Simulation summary

When an O atom (bonded to 3 Ga; 3.84 Å from the defect) at an O vacancy holding one H (charge +1; as H on metal; the missing O was bonded to 3 In and 1 Ga; nearest metals In at 2.2 Å, Ga at 2.3 Å, In at 2.3 Å, In at 2.7 Å and Ga at 3.6 Å) in amorphous InGaZnO4 is calculated with r²SCAN (remark: not checked against measurements; a learned potential made the glass; without the cell's charged background, about 0.2 eV higher per unit of positive charge; with the core hole its sign may differ), the initial-state oxygen 1s core-electron binding energy minus its mean value in the film without defects is 0.71 eV and the ΔEB(O 1s, initial state) with respect to the same site in the defect-free cell is -0.02 eV.